With RPBE on rescaled r²SCAN geometries, we obtain for a free-standing 0.96 nm diameter [2-1-10] nanowire of Pd2Si (P-62m) (33 atoms per repeat, as Pd22Si11) (remark: not checked against measurements; partly reconstructed from the ideal cut) an energy ΔE above the bulk crystalline phase (T = 0 K) of 0.496 eV per atom and an excess energy per unit nominal surface area at 0 K of 1.31 J m-2.